Computed values

FeTaNbO6 [P4_2nm] by r2SCAN+U and HSE06 (remark: has imaginary modes) => electronic permittivity 5.25, refractive index 2.29, birefringence 0.118, reflectance below the gap 0.154, electronic polarisability 14.6 Å³ per formula unit, highest polar longitudinal frequency 858 cm-1
MnTaO3F [P-1] by HSE06 => electronic permittivity 3.54, refractive index 1.88, birefringence 0.113, reflectance below the gap 0.094, electronic polarisability 8.49 Å³ per formula unit
Sr2CaF6 [Immm] by r2SCAN => electronic permittivity 2.17, ionic permittivity 4.88, refractive index 1.47, birefringence 0.001, reflectance below the gap 0.037, electronic polarisability 9.20 Å³ per formula unit
InGa2Te3 [C2/m] by HSE06 => electronic permittivity 8.46, refractive index 2.91, birefringence 0.311, reflectance below the gap 0.238, electronic polarisability 32.9 Å³ per formula unit
CsCrP2O7 [P2_1/c] by HSE06 => electronic permittivity 2.85, refractive index 1.69, birefringence 0.017, reflectance below the gap 0.066, electronic polarisability 14.0 Å³ per formula unit
Sr3Se2S [P-3m1] by r2SCAN and r2SCAN+rVV10 => electronic permittivity 4.59, ionic permittivity 5.61, refractive index 2.14, birefringence 0.002, reflectance below the gap 0.132, electronic polarisability 22.9 Å³ per formula unit
La3NS3 [Pnma] by r2SCAN => electronic permittivity 6.38, ionic permittivity 13.6, refractive index 2.53, birefringence 0.029, reflectance below the gap 0.187, electronic polarisability 26.1 Å³ per formula unit
Sr3HfTi2O9 [P-3m1] by r2SCAN => electronic permittivity 5.01, ionic permittivity 248, refractive index 2.24, birefringence 0.006, reflectance below the gap 0.146, electronic polarisability 25.8 Å³ per formula unit
SrBe2N2 [I4/mcm] by r2SCAN => electronic permittivity 4.66, ionic permittivity 7.24, refractive index 2.16, birefringence 0.028, reflectance below the gap 0.134, electronic polarisability 7.77 Å³ per formula unit
monoclinic GaAlO3 [C2/m] by HSE06 => electronic permittivity 3.24, refractive index 1.80, birefringence 0.042, reflectance below the gap 0.082, electronic polarisability 5.02 Å³ per formula unit
β-KSiH3 [Pnma] by r2SCAN => electronic permittivity 3.63, ionic permittivity 3.03, refractive index 1.90, birefringence 0.116, reflectance below the gap 0.097, electronic polarisability 8.91 Å³ per formula unit
Cs3BAs2 [C2/c] by HSE06 => electronic permittivity 4.45, refractive index 2.11, birefringence 0.403, reflectance below the gap 0.127, electronic polarisability 29.4 Å³ per formula unit